Crystal, Space group, System, Method, Result
tetragonal La18Co28In3, "I4/mmm, tetragonal", -, DFT-r2SCAN, Co–Co nearest-neighbor distance 2.38 Å; nearest-neighbour bond length d(La–Co) 2.95 Å; In–In nearest-neighbor distance 3.17 Å
tetragonal Ba3Ta2S7, "I4/mmm, tetragonal", -, DFT-HSE06, calculated energy band gap 0.0 eV
triclinic C3H12N12O2, "P-1, triclinic", -, r²SCAN+rVV10, effective mass of electrons 7.10 m₀
monoclinic ZrAu3Zn, "C2/m, monoclinic", -, DFT-r2SCAN, cell volume per atom 18 Å³ per atom
monoclinic UCrGa2, "P21/m, monoclinic", -, DFT-r2SCAN, EFG tensor eigenvalue Vzz for Cr 5.76 ×10²¹ V/m²; EFG asymmetry parameter η at the Cr site 0.15; Cr NQCC (absolute value) 20.9 MHz; highest zero-field quadrupole resonance frequency of the Cr nuclei 10.5 MHz; EFG tensor eigenvalue Vzz for Ga -3.67 ×10²¹ V/m²; EFG asymmetry parameter η at the Ga site 0.62
ZrCoSi, Pnma, -, DFT-r2SCAN, nearest-neighbour bond length d(Co–Si) 2.33 Å; nearest-neighbour bond length d(Zr–Co) 2.75 Å
tetragonal CrRu2Ir, "P4/mmm, tetragonal", -, DFT-r2SCAN, μ_Cr 2.57 μ_B; μ_Ru -0.79 μ_B; μ_Ir -0.31 μ_B
orthorhombic RbKAuSb, "Ama2, orthorhombic", 121Sb Mössbauer spectroscopy, r²SCAN+rVV10, Sb IS vs. InSb 1.01 mm/s; quadrupole coupling eQV_zz at the Sb site 6.00 mm/s; EFG tensor eigenvalue Vzz for Sb -13.7 ×10²¹ V/m²; EFG asymmetry parameter η at the Sb site 0.00
tetragonal ordered Cs0.5Rb0.5InCl4, "I-4, tetragonal", -, r²SCAN+rVV10, splitting of the top two valence bands 0.00 eV
triclinic ordered NaHg0.5Cd0.5F4, "P-1, triclinic", -, DFT-HSE06, calculated energy band gap 0.5 eV
Fe2RuZnN, P4/mmm, -, r²SCAN + spin-orbit coupling, magneto-crystalline anisotropy energy density K_MCA 2.29 MJ/m³; magnetic anisotropy energy (MAE) 0.41 meV per magnetic atom
CaCuN, P42/mmc, -, DFT-r2SCAN, pressure coefficient of the band gap dE_g/dP -8.0 meV/GPa; calculated band-gap deformation potential dE_g/d ln V 0.79 eV; calculated derivative of the smallest direct gap with respect to ln V 1.99 eV; B 98.7 GPa